Calculated properties

Compound; System; Theory; Remark; Stable charge with the Fermi level at the VBM of 4H-SiC [e]; Stable charge with the Fermi level at the CBM of 4H-SiC [e]
O vacancy near where SiO2 meets the (11-20) face of 4H-SiC; z = 4.0 Å into a-SiO2 (z = 0 at interface 2), bonding neighbors: 2 Si; r2SCAN; "one site in one model; shallow levels aren't counted"; 2; 0.00